DFT results

| formula | space group | method | result |
|---|---|---|---|
| TiV3Se8 | R-3m | r2SCAN+rVV10 | free-carrier plasma frequency 2.09 eV; Fermi velocity vF (rms) 4.35 ×10⁵ m/s; ρλ 56.5 ×10⁻¹⁶ Ω m²; ωp,min 0.57 eV; plasma frequency along the direction where it is highest 2.53 eV; ρ × λ (best axis) 39.4 ×10⁻¹⁶ Ω m² |
| thulium orthotantalate (TmTaO4) | P2/c | r2SCAN | formation enthalpy -3.6 eV atom⁻¹ |